First-principles data

compound  space group  system  theory  remark  result
Cu2TlCsCl4  I222  (100)-oriented surface, 11.1 Å thick  DFT-HSE06  -  E_surf 0.08 J m⁻²
orthorhombic Al6Mn  -  -  HSEsol  -  DOS near E_F (about ±0.4 eV) 0.215 states/eV per atom
CuNiRuTa  Pmmm  substitutional scandium on the tantalum site (ScTa), 1 out of 8  DFT-PBEsol  -  substitution energy E_sub -0.60 eV
AlCu6  R-3m  (11-20)-oriented surface, 6.5 Å thick  DFT-PBEsol  -  electron work function 4.42 eV
Zr4SeS3  I4mm  -  SOGGA  -  formation energy from the elements -1.53 eV per atom
NiCo3  R-3m  (11-20)-oriented surface, 4.9 Å thick  r2SCAN+rVV10  -  theoretical bandgap 0.00 eV
HfTaNb  P4/nmm  -  DFT-r2SCAN  -  DOS near E_F (about ±0.4 eV) 1.370 states/eV per atom
Ti3Pt  Pm-3n  Ag substituting for Pt, 1 in 8  DFT-r2SCAN  -  unit-cell parameter a 5.034 angstrom; average of the 12 shortest interatomic distances from the doping site 2.859 angstrom; ΔV_atom/V_atom 0.724 %
Co2AgSn4  R-3m  -  r2SCAN+rVV10  -  DOS near E_F (about ±0.2 eV) 0.508 states/eV per atom
CaMgGe  Pnma  (100) surface, 18.5 Å film  MACE-MPA-0+D3(BJ) (machine-learned potential)  -  E_surf 1.14 J m⁻²
Ge7S2Se2Te3  Cm  -  DFT-PBEsol  -  unit-cell parameter a 7.137 angstrom; lattice parameter b 3.995 angstrom; unit cell dimension c 22.79 angstrom
Cd3BeTe4  I-42m  -  DFT-HSE06  -  theoretical lowest direct band-gap energy E_dir 1.998 eV
Ag4TeSe5  I4/m  Cl substituting for Se (next to 5 Ag and 1 Te), 1 in 15  DFT-HSE06  -  DOS near E_F (about ±0.4 eV) 0.386 states/eV per atom
Mo2TaS3Se3  Cm  neutral tantalum on the molybdenum site (TaMo) (next to 1 S and 5 Se), supercell of 27 atoms  HSE06+D3(BJ)  -  DOS near E_F (about ±0.4 eV) 0.320 states/eV per atom
AlCsH2  Cmcm  -  DFT-HSE06  -  theoretical lowest direct band-gap energy E_dir 1.401 eV; harmonic average of the effective mass of holes over crystal directions 0.339 mₑ
Y8MgS4  I4/m  (101)-oriented surface, 11.0 Å thick  SOGGA  -  electron work function 3.01 eV
YSeF  P4/nmm  substitutional oxygen on the fluorine site (OF), 1 out of 16  DFT-r2SCAN  -  substitution energy E_sub 1.80 eV
MnTlCs2Cl6  -  (110) slab, roughly 8 angstroms thick, using the ordered phase's crystallographic axes, outermost chlorine atoms replaced by fluorine  DFT-PBEsol  -  CBM depth below vacuum 4.23 eV
Zn7AlS5Te3  P1  dopants close together  B1WC  doubtful: it includes the strain energy of another functional's geometry  pair binding energy (negative = bound) -0.893 eV
Rb3NiO2  P42/mnm  -  DFT-r2SCAN  -  net magnetic moment μ 0.17 μB/atom
SnB2TiO6  R-3  neutral O vacancy, 40-atom cell  DD-r2SCANH  -  theoretical largest E_g near the Fermi energy 2.335 eV; theoretical highest occupied to lowest unoccupied eigenvalue gap 2.335 eV
GaCo2AgF8  Cmmm  neutral hydrogen interstitial (H_i), 24-atom simulation cell, with respect to the elemental phases  DFT (LDA)  not the ground state; doubtful: it includes the strain energy of another functional's geometry  defect formation enthalpy ΔH_f -0.41 eV
RhTaGe  Pnma  -  DFT-PBEsol  -  atomic volume 15.1 Å3/atom
Ni4Hf4Si5Ge3  Cm  -  PET-OMat-S (machine-learned potential)  -  modulus of rigidity (Hill average) 43.32 GPa; VRH-averaged elastic modulus E 118.5 GPa; maximum zone-centre phonon frequency ω_max of the modelled cell 490.2 1/cm; enthalpy of mixing ΔH_mix from the Cmcm end members HfNiSi2 and HfNiGe2 20.78 meV/atom; ν (Hill average) 0.368; isotropic aggregate V_P 4.794 km/s
FeB-type ZrGe  -  -  DFT-r2SCAN  -  DOS near E_F (about ±0.2 eV) 0.227 states/eV per atom
Zr3N  R-3c  (11-20)-oriented surface, 14.0 Å thick  HSEsol  doubtful: it includes the strain energy of another functional's geometry  E_surf 2.56 J m⁻²
CuPt3  -  (110) slab, thickness ≈ 10 Å, indexed as {100} in the underlying cubic cell  DFT-r2SCAN  -  theoretical bandgap 0.00 eV
ZrNiBi  Cmcm  sheet, 1 layer  HSE06+D3(BJ)  doubtful  electron work function 4.26 eV
Mg4Sc3Ag  P4/mmm  (110) surface, 9.8 Å film  SevenNet-l3i5 (machine-learned potential)  -  E_surf 0.75 J m⁻²
Mg4CdHg5S2Se8  Pm  -  DFT-r2SCAN  -  formation energy from the elements -0.78 eV per atom
AlAg2Te3  Cc  (010)-oriented surface, 19.9 Å thick  DFT-r2SCAN  -  E_surf 0.37 J m⁻²
GaNi2Sc3  P4/mmm  -  PET-OMat-S (machine-learned potential)  -  bulk modulus B 95 GPa